- C3Br3N3 [C2/c]: HSE06+D3(BJ) bulk elastic modulus 12 GPa
- Ca2CrVO6 [C2/m]: r2SCAN meta-GGA mean atomic volume 10.7 Å³/atom
- BaLaAgSe3 [P21/m]: vdW-DF2 (remark: doubtful: it includes the strain energy of another functional's geometry) formation energy -1.64 eV atom⁻¹
- LiCaFe2F7 [Imma]: PBE+U formation energy -3.10 eV atom⁻¹